Calculated properties

r²SCAN gives monoclinic intermetallic TaAu5 in C2/m, No. 12 (+1.5% biaxial strain in the (001) plane) a volume of 17.8 Å³/atom.
PBEsol predicts that monoclinic CdHg2In3Sb3S3 in Cm, No. 8 has a volume of 30.1 Å³/atom.
HSE06+D3(BJ) predicts that triclinic palladium platinum tin sulfide (PdPtSn2S8) in P-1, No. 2 (+3.6% biaxial strain in the (100) plane) has a volume of 20.4 Å³/atom.
HSE06 predicts that rhombohedral ordered MgS0.5Te0.5 in R-3m, No. 166 has a volume of 21.6 Å³/atom.